First-principles data

At the r2SCAN level, Ca2AgSi3 in Fddd, #70 shows a NN Si–Si separation of 2.33 Å, an Ag–Si nearest-neighbor distance of 2.45 Å, a Ca–Si nearest-neighbor distance of 3.16 Å and a Ca–Ag nearest-neighbor distance of 3.22 Å.
At the r2SCAN + spin-orbit coupling level, La2WTe6O18 in P3c1, #158 shows a SOC-corrected r2SCAN band gap of 2.98 eV.